{"compound": "Ga3AlIr4", "space_group": "Im-3m", "method": "r²SCAN+rVV10", "excess enthalpy over a mechanical mixture of Pm-3m IrGa and Pm-3m IrAl [meV atom⁻¹]": 10.19}
{"compound": "GaAlIr2", "space_group": "P4/mmm", "method": "PET-OMAD-S (machine-learned potential)", "remark": "doubtful: the cell and its end members may not have kept one structure", "excess enthalpy over a mechanical mixture of Pm-3m IrGa and Pm-3m IrAl [meV atom⁻¹]": 4.896}